{"compound": "GaAl5PSb4As", "space_group": "Pm", "system": "+0.75% biaxial strain in the (100) plane", "method": "PET-OMat-S (machine-learned potential)", "energy difference ΔE with respect to the unstrained lattice [meV per atom]": 1.067, "average in-plane stress (σxx + σyy)/2 (tensile > 0) [GPa]": 0.825}